Simulation summary

vdW-DF3-opt2 gives lonsdaleite germanium (ε_[1$\bar{1}$00] = -1%, uniaxial) an energy relative to the unstrained cell of 0.861 meV/atom and a uniaxial stress, positive in tension of -1.212 GPa.
DFT-LDA gives Cs5H3F2 (space group C2/m) (-1.2% biaxial strain in the (001) plane) an energy relative to the unstrained cell of 0.950 meV/atom and a mean in-plane stress, positive in tension of -0.492 GPa.
r2SCAN+D3(BJ) gives strontium thioaluminate (SrAl$_2$S$_4$) (space group I422) (-0.8% isotropic strain within the (110) plane) an energy relative to the unstrained cell of 1.000 meV/atom and a mean in-plane stress, positive in tension of -0.877 GPa.
DFT (PBEsol) predicts that ordered Ge$_{0.875}$Si$_{0.125}$ (space group Cm) (applied [100]–[010] shear of +6.75%) has an energy relative to the unstrained cell of 13.11 meV/atom and a shear stress of 2.760 GPa.
PET-MAD-S 1.6 (machine-learned potential) predicts that Sb$_2$ScAlO$_6$ (space group R3m) (applied [1$\bar{1}$00]–[0001] shear of +0.75%) has an energy relative to the unstrained cell of 0.034 meV/atom and a shear stress of 0.148 GPa.
r2SCAN meta-GGA predicts that SrHgIn$_2$Ge (strontium mercury indium germanide) (space group I4mm) (-0.8% isotropic strain within the (110) plane) has an energy relative to the unstrained cell of 0.455 meV/atom and a mean in-plane stress, positive in tension of -0.433 GPa.
r2SCAN meta-GGA gives AlRhF6 (space group R-3) (+3% uniaxial strain along [1-100], other dimensions held) an energy relative to the unstrained cell of 3.205 meV/atom and a uniaxial stress, positive in tension of 2.995 GPa.
MEAM (force field) predicts that Al (space group Fm-3m) (-3.6% uniaxial strain along [111]) has an energy relative to the unstrained cell of 5.739 meV/atom and a uniaxial stress, positive in tension of -3.035 GPa.
PET-MAD-S 1.6 (machine-learned potential) predicts that zinc-blende Si$_{0.5}$Ge$_{0.5}$ (applied [001]–[110] shear of +3.6%) has an energy relative to the unstrained cell of 4.991 meV/atom and a shear stress of 2.087 GPa.
HISS predicts that diiron silicide (Fe$_2$Si) (space group P$\bar{3}$m1) (+0.5% isotropic strain within the (0001) plane) (remark: doubtful) has an energy relative to the unstrained cell of 0.709 meV/atom and a mean in-plane stress, positive in tension of 1.916 GPa.
PET-OMAD-S (machine-learned potential) predicts that Sr$_4$GeTeI$_2$ (space group P2/m) (ε_[100] = +3%, uniaxial) has an energy relative to the unstrained cell of 3.445 meV/atom and a uniaxial stress, positive in tension of 0.983 GPa.
r2SCAN meta-GGA gives MgZnSe2 (space group P-4m2) (+1.5% biaxial strain in the (001) plane) an energy relative to the unstrained cell of 2.153 meV/atom and a mean in-plane stress, positive in tension of 0.942 GPa.
PET-MAD-S 1.6 (machine-learned potential) gives α-magnesium sesquicarbide (applied [001]–[010] shear of +4.5%) an energy relative to the unstrained cell of 2.197 meV/atom and a shear stress of 1.228 GPa.
PET-MAD-S 1.6 (machine-learned potential) gives FeSi-type ruthenium monosilicide (+1% strain along [110], no Poisson relaxation) an energy relative to the unstrained cell of 0.961 meV/atom and a uniaxial stress, positive in tension of 2.519 GPa.
DFT (PBEsol) predicts that BeHg$_3$S$_4$ (beryllium mercury sulfide) (space group I$\bar{4}$2m) (-1% isotropic strain within the (001) plane) has an energy relative to the unstrained cell of 0.922 meV/atom and a mean in-plane stress, positive in tension of -0.681 GPa.
DFT (PBEsol) gives MgIn$_2$SnAs$_4$ (magnesium indium tin arsenide) (space group I$\bar{4}$2m) (+0.5% isotropic strain within the (001) plane) an energy relative to the unstrained cell of 0.285 meV/atom and a mean in-plane stress, positive in tension of 0.326 GPa.
r2SCAN+SOC predicts that ordered Ga$_{0.5}$Al$_{1.5}$PBi (space group R3m) (-1.5% isotropic strain within the (0001) plane) has an energy relative to the unstrained cell of 4.832 meV/atom and a mean in-plane stress, positive in tension of -2.042 GPa.
r2SCAN+D3(BJ) gives 2H-tin disulfide (space group P$\bar{3}$m1) (-1.5% isotropic strain within the (0001) plane) an energy relative to the unstrained cell of 5.616 meV/atom and a mean in-plane stress, positive in tension of -2.624 GPa.
PET-OMAD-S (machine-learned potential) gives MnP-type nickel germanide (ε_[001] = -2%, uniaxial) an energy relative to the unstrained cell of 1.737 meV/atom and a uniaxial stress, positive in tension of -2.062 GPa.
SCAN+rVV10 gives Al$_2$InNAs$_2$ (space group I$\bar{4}$m2) (+2% isotropic strain within the (001) plane) an energy relative to the unstrained cell of 6.265 meV/atom and a mean in-plane stress, positive in tension of 2.667 GPa.
HISS gives SnSi$_6$C (space group Pm) (-2.25% isotropic strain within the (100) plane) an energy relative to the unstrained cell of 13.83 meV/atom and a mean in-plane stress, positive in tension of -5.955 GPa.
DFT (PBEsol) predicts that GaIn$_2$P$_2$As (space group I$\bar{4}$m2) (+3% isotropic strain within the (001) plane) has an energy relative to the unstrained cell of 11.96 meV/atom and a mean in-plane stress, positive in tension of 2.563 GPa.
r2SCAN meta-GGA gives ZnSc$_2$GeN$_4$ (space group I$\bar{4}$) (+1.6% isotropic strain within the (110) plane) an energy relative to the unstrained cell of 4.981 meV/atom and a mean in-plane stress, positive in tension of 3.924 GPa.
PET-OMat-S (machine-learned potential) predicts that AlIn$_2$AsSb$_2$ (space group I$\bar{4}$m2) (+4.5% biaxial (001) strain at constant perpendicular cell length) has an energy relative to the unstrained cell of 36.23 meV/atom and a mean in-plane stress, positive in tension of 3.626 GPa.
DFT-LDA predicts that BiGaF$_6$ (bismuth gallium fluoride) (space group R$\bar{3}$) (-0.5% isotropic strain within the (11$\bar{2}$0) plane) has an energy relative to the unstrained cell of 0.141 meV/atom and a mean in-plane stress, positive in tension of -0.330 GPa.
r2SCAN+D3(BJ) gives Y$_4$Se$_3$SCl$_4$ (space group Fmm2) (applied [100]–[001] shear of +2.25%) an energy relative to the unstrained cell of 0.319 meV/atom and a shear stress of 0.167 GPa.
r2SCAN+D3(BJ) predicts that In5GaSe3S3 (space group P3m1) (+2.25% biaxial strain in the (0001) plane) has an energy relative to the unstrained cell of 7.922 meV/atom and a mean in-plane stress, positive in tension of 2.011 GPa.
r2SCAN meta-GGA predicts that ordered Cd$_{0.4}$Zn$_{0.6}$S$_{0.2}$Se$_{0.8}$ (space group R3m) (-1.5% isotropic strain within the (11$\bar{2}$0) plane) has an energy relative to the unstrained cell of 3.611 meV/atom and a mean in-plane stress, positive in tension of -1.582 GPa.
r2SCAN meta-GGA gives ordered Mg$_{0.2}$Hg$_{0.6}$Zn$_{0.2}$Te (space group R3m) (ε_[11$\bar{2}$0] = +2.4%, uniaxial) an energy relative to the unstrained cell of 2.397 meV/atom and a uniaxial stress, positive in tension of 0.941 GPa.
r2SCAN+D3(BJ) gives Br$_2$ICl (space group C2/m) (+1.5% isotropic strain within the (001) plane) (remark: doubtful: it relaxed to a cell whose proportions differ from the given one's by over 8%) an energy relative to the unstrained cell of 0.702 meV/atom and a mean in-plane stress, positive in tension of 0.223 GPa.
r2SCAN meta-GGA predicts that Al$_3$P$_2$As (space group P3m1) (+2.25% isotropic strain within the (0001) plane) has an energy relative to the unstrained cell of 12.46 meV/atom and a mean in-plane stress, positive in tension of 4.050 GPa.
vdW-DF3-opt1 predicts that Sr2HfO4 (space group Pbam) (-3% biaxial strain in the (001) plane) has an energy relative to the unstrained cell of 21.73 meV/atom and a mean in-plane stress, positive in tension of -8.005 GPa.